At the ωB97M-V//r²SCAN+rVV10 level, SiH3(NMe2) adsorbed on Ge(110), with one H on each top Ge atom (molecularly adsorbed at 0.74 per nm²) (remark: not checked against measurements) shows an adsorption energy (negative if bound) of -0.42 eV.

At the LAK ΔSCF on r²SCAN geometries level, a Ga atom (neighbours O at 1.91, 1.93, 1.95 and 2.05 Å; H at 1.59 Å; nearest metal Ga at 3.00 Å; 1.59 Å from the defect) at an O vacancy holding one H (charge -1; as H on metal; the missing O was bonded to 1 In, 1 Ga and 1 Zn; nearest metals Zn at 1.5 Å, Ga at 1.8 Å, In at 2.0 Å, Ga at 2.7 Å and Zn at 3.5 Å) in amorphous oxide with a metal composition of In:Ga:Zn = 2:1:1 (remark: not checked against measurements; a learned potential made the glass; the structure isn't a minimum in HSE06; it may ionize in a larger cell; metals trap two of the electrons, and in HSE06 such forms are almost never as stable as charge +1; without the cell's charged background, about 0.2 eV higher per unit of positive charge) shows a core-level Ga 2p binding-energy shift (relative to its element's mean in the defect-free film) of -0.66 eV.

At the rev-vdW-DF2 level, C2H6* → 2 CH3* on Pt(111) shows a C-C distance in the transition state (breaking bond) of 1.92 Å, a magnitude of the transition state's imaginary frequency (rigid slab) of 536 cm-1, a net Bader charge on the adsorbate in the transition state of 0.14 e and a zero-point correction to the forward barrier of -0.13 eV.

According to DFT-PBEsol, the band of the Hf-O stretch of OH bonded to Hf (mixed with the bend of OH bonded to Hf; the 2nd highest in wavenumber of 3 such; one mode per cell) at the reacting site before the step Hf-O-H* + SiH(NMe2)3 → Hf-O-SiH(NMe2)2* + HNMe2 (earlier: HfCl4 binds at O-H and loses Cl as HCl, then H2O replaces the grafted group's Cl with OH, releasing HCl (three times)) on hydroxylated α-cristobalite SiO2(101) (single silanols, 4.9 OH/nm²) (cell area 1.6 nm²) (remark: not checked against measurements; less sure, as it couples to atoms that were held) has an infrared intensity (per cell, field normal to the surface) of 1.7 km/mol.